DFT results

## interstitial H near the interface of SiO2 on the polar faces of 4H-SiC, 2.0 Å into the amorphous SiO2 from interface 2, the C face, (000-1), of 4H-SiC against SiO2, bonded to 1 O at charge +1, bonded to 1 C at charge -1
HSE06 results
remark: one site in one model; its depth differs with its charge; this method missed its lab check
+1/-1 trap level above the valence band edge of 4H-SiC: 1.39 eV
depth of the +1/-1 charge transition level below the conduction band edge of 4H-SiC: 1.74 eV
E_t − E_v (+1/-1), a-SiO2: 3.66 eV
depth of the (+1/-1) defect level below the conduction band edge of amorphous SiO2: 3.81 eV